Computed values

Cs2AgPbCl6 in I4/m, point defect S_Cl (site 1 of 2), 1 in 18 / DFT (PBEsol) / DOS near EF (about ±0.4 eV): 0.296 states/eV per atom
CaPt5Sb in P-1, point defect Ca_Pt (q = 0) (12-fold site), 42-atom cell / HSE06 hybrid DFT / DOS near EF (about ±0.4 eV): 0.384 states/eV per atom
FeIrMnGa in F-43m / HSE06 hybrid DFT / DOS near EF (about ±0.4 eV): 0.495 states/eV per atom / spin polarisation near the Fermi level: -38.40 % / maximum local spin moment: 4.186 μ_B
ordered Hf0.25Ti0.75MoC2 in P2/m / r2SCAN-L / DOS near EF (about ±0.4 eV): 0.344 states/eV per atom